Simulation summary

| crystal | space group | system | functional | remark | mean density of states in a window of roughly ±0.4 eV centred on EF [states/eV per atom] |
|---|---|---|---|---|---|
| NbMoSe4 | Pmma, no. 51 | - | GFN1-xTB (tight binding) | - | 0.554 |
| 1T-titanium(IV) sulfide | - | neutral point defect Cu_i, 27-atom supercell | r2SCAN+D3(BJ) | doubtful | 0.217 |
| Si2GeSn | P3m1, no. 156 | - | TPSS | - | 0.086 |
| hexagonal Laves phase zirconium dialuminide | - | - | PBEsol | - | 0.381 |
| Ti2ZrCN2 | I4mm, no. 107 | neutral point defect N_C, 30-atom supercell | PBEsol | - | 0.329 |
| Ta3W4 | R3 | - | PBE | - | 0.605 |
| IrPtSi2 | Pmn21 | (100) surface, 3.5 Å film | r2SCAN | - | 0.572 |
| SnGe9 | Cm | neutral O interstitial, 30-atom cell | r2SCAN | - | 0.036 |